Calculated properties

At the MACE-MPA-0 (machine-learned potential) level, the yttrium zirconium oxide Y$_2$ZrO$_5$ (#62) shows a lowest ω$_{opt}$(Γ) (< 0 if imaginary) of 66.69 1/cm.